C20H22Cl2N2O6PdS2 [P-1] by r2SCAN+rVV10 -> Cl 3p electron count per atom (filled states) 5.6, DOS-weighted average of E − E_VBM over occupied Cl 3p states -1.78 eV
La2PdCu4Ga3 [P-4m2] by r2SCAN -> La 5d electron count per atom (filled states) 2.1, La 5d-band center vs. EF (occupied states) -2.41 eV, La 4f electron count per atom (filled states) 0.2, La 4f-band center vs. EF (occupied states) -1.77 eV, Pd 4d electron count per atom (filled states) 9.3, Pd 4d-band center vs. EF (occupied states) -3.03 eV
lanthanum iridium tin arsenide (La2Ir4SnAs3) [P-4m2] by r2SCAN -> Sn 5s electron count per atom (filled states) 1.3, Sn 5s-band center vs. EF (occupied states) -8.10 eV, Sn 5p electron count per atom (filled states) 2.5, Sn 5p-band center vs. EF (occupied states) -3.97 eV, As 4s electron count per atom (filled states) 1.5, As 4s-band center vs. EF (occupied states) -12.22 eV
cubic Ca2Sn [Fm-3m] by r2SCAN -> Sn 5s electron count per atom (filled states) 1.7, DOS-weighted average of E − E_VBM over occupied Sn 5s states -6.10 eV, Sn 5p electron count per atom (filled states) 4.6, DOS-weighted average of E − E_VBM over occupied Sn 5p states -0.56 eV
ZnInSb [Pnma] by r2SCAN+rVV10 -> Zn 3d electron count per atom (filled states) 10, Zn 3d-band center vs. EF (occupied states) -7.65 eV, In 5s electron count per atom (filled states) 1.7, In 5s-band center vs. EF (occupied states) -4.32 eV, In 5p electron count per atom (filled states) 1.6, Sb 5s electron count per atom (filled states) 1.7
C14H20O6 [P-1] by r2SCAN+rVV10 -> C 2p electron count per atom (filled states) 2.7, DOS-weighted average of E − E_VBM over occupied C 2p states -5.03 eV, H 1s electron count per atom (filled states) 0.6, DOS-weighted average of E − E_VBM over occupied H 1s states -5.00 eV, O 2p electron count per atom (filled states) 4.5, DOS-weighted average of E − E_VBM over occupied O 2p states -4.41 eV
Eu4I3P2 [P-3m1] by r2SCAN+rVV10 -> Eu 5d electron count per atom (filled states) 1.5, Eu 4f electron count per atom (filled states) 6.8, Eu 4f-band center vs. EF (occupied states) -0.28 eV, P 3p electron count per atom (filled states) 3.9, P 3p-band center vs. EF (occupied states) -1.71 eV, I 5p electron count per atom (filled states) 5.2
G-phase Co16Ge7Ta6 by r2SCAN -> Ge 4p electron count per atom (filled states) 3.2, Ge 4p-band center vs. EF (occupied states) -4.81 eV
Ag2AtPo [P-1] by r2SCAN+rVV10 -> Ag 4d electron count per atom (filled states) 9.9, Ag 4d-band center vs. EF (occupied states) -4.35 eV, Po 6p electron count per atom (filled states) 4.4, Po 6p-band center vs. EF (occupied states) -3.07 eV, At 6p electron count per atom (filled states) 5.4, At 6p-band center vs. EF (occupied states) -2.91 eV
rubidium thallium beryllium bromide (RbTlBeBr4) [P2_1/m] by r2SCAN+rVV10 -> Rb 4p electron count per atom (filled states) 6.0, DOS-weighted average of E − E_VBM over occupied Rb 4p states -9.01 eV, Tl 6s electron count per atom (filled states) 2.0, DOS-weighted average of E − E_VBM over occupied Tl 6s states -3.07 eV, Tl 6p electron count per atom (filled states) 0.7, Br 4p electron count per atom (filled states) 5.4
BF5In2 [Cm] by r2SCAN+rVV10 -> In 5s electron count per atom (filled states) 1.1, DOS-weighted average of E − E_VBM over occupied In 5s states -4.40 eV, In 5p electron count per atom (filled states) 1.1, DOS-weighted average of E − E_VBM over occupied In 5p states -3.18 eV, B 2p electron count per atom (filled states) 0.8, DOS-weighted average of E − E_VBM over occupied B 2p states -8.84 eV
La-Pd-Pt-Au compound La2PdPtAu [P2_1/m] by r2SCAN -> La 5d electron count per atom (filled states) 2.1, La 5d-band center vs. EF (occupied states) -2.60 eV, La 4f electron count per atom (filled states) 0.2, La 4f-band center vs. EF (occupied states) -2.39 eV, Pd 4d electron count per atom (filled states) 9.3, Pd 4d-band center vs. EF (occupied states) -2.65 eV